Calculated properties

1. WMoS2Se2 (Pm), Sb substituting for Se (site 1 of 4), 1 in 8: PBE+D3(BJ) energy of substitution 1.91 eV
2. rhombohedral Zn2SSe (R3m), Bi(S) (site 2 of 2), substitution level 1/8: r²SCAN energy of substitution 3.67 eV
3. rhombohedral Cd2GeSiO6 (R3), Sb(Si), substitution level 1/4: WC (remark: doubtful: it includes the strain energy of another functional's geometry) energy of substitution 5.41 eV
4. alpha-Al2O3, F(O), substitution level 1/24: GGA-PBE (remark: doubtful: it includes the strain energy of another functional's geometry) energy of substitution 3.75 eV
5. monoclinic MnCl2 (C2/m), Se(Cl), substitution level 1/24: r2SCAN+rVV10 (remark: doubtful: it includes the strain energy of another functional's geometry) energy of substitution 2.45 eV
6. ZrTiSe4 (P2/m), Bi substituting for Zr, under +2.4% of biaxial strain in the (100) plane, 1 in 4: optB88-vdW energy of substitution 4.18 eV
7. tetragonal Sc3Ta3Cd2 (P-4m2), Zr(Ta) (next to 4 Cd, 4 Sc and 4 Ta), substitution level 1/12: PET-MAD-S 1.6 (machine-learned potential) energy of substitution -0.22 eV
8. Zr2N (P42/mnm), C substituting for N, 1 in 8: GGA-PBE (remark: doubtful: it includes the strain energy of another functional's geometry) energy of substitution 1.90 eV
9. trigonal Co2NiSi6 (P-3m1), Ge(Si) (next to 4 Co), substitution level 1/24: r²SCAN energy of substitution 0.77 eV
10. ScAl5N6 (R3), O substituting for N (site 4 of 4), 1 in 12: SevenNet-0 (machine-learned potential) energy of substitution -2.19 eV
11. triclinic WMo2AlN4 (P1), C(N) (next to 1 Mo and 2 W), substitution level 1/12: PET-OMAD-S (machine-learned potential) energy of substitution 1.42 eV
12. tetragonal NbSiAs (P4/nmm), Ta(Nb), substitution level 1/8: GGA-PBEsol energy of substitution 0.29 eV
13. trigonal Ga3PAsSb (P3m1), Te(Sb), substitution level 1/4: DFT-LDA (remark: doubtful: it includes the strain energy of another functional's geometry) energy of substitution 0.08 eV
14. tetragonal CuZn2AlSe4 (I-42m), Cd(Al), substitution level 1/4: MACE-MPA-0 (machine-learned potential) energy of substitution 1.02 eV
15. rhombohedral PbCdTe2 (R3m), Zn(Cd), substitution level 1/7: optB86b-vdW (remark: doubtful: it includes the strain energy of another functional's geometry) energy of substitution -0.20 eV
16. rhombohedral Hf2CS (R-3m), P(S), substitution level 1/7: PET-OMat-S (machine-learned potential) energy of substitution 0.62 eV